Calculated properties

We ran binary-encounter-Bethe (BEB) theory on Hartree-Fock orbitals with an ωB97M-V threshold on gaseous Ta(OMe) (name: methoxotantalum) (remark: not checked against measurements; Hartree-Fock's electronic state may differ from DFT's) and found that its 8 eV total electron ionisation (EI) cross-section is 0.416 Å², its 10 eV total electron ionisation (EI) cross-section is 1.53 Å², its 12 eV total electron ionisation (EI) cross-section is 2.59 Å², its 15 eV total electron ionisation (EI) cross-section is 3.99 Å², its 20 eV total electron ionisation (EI) cross-section is 5.93 Å² and its 30 eV total electron ionisation (EI) cross-section is 8.40 Å².
We ran binary-encounter-Bethe (BEB) theory on Hartree-Fock orbitals with an ωB97M-V threshold on gaseous Mo(CO)(PF3) (name: carbonyl(trifluorophosphine)molybdenum) (remark: not checked against measurements; Hartree-Fock's electronic state may differ from DFT's; a ground state's spin is unsure) and found that its 8 eV total electron ionisation (EI) cross-section is 0.0671 Å², its 10 eV total electron ionisation (EI) cross-section is 0.649 Å², its 12 eV total electron ionisation (EI) cross-section is 1.54 Å², its 15 eV total electron ionisation (EI) cross-section is 2.74 Å², its 20 eV total electron ionisation (EI) cross-section is 4.83 Å² and its 30 eV total electron ionisation (EI) cross-section is 8.70 Å².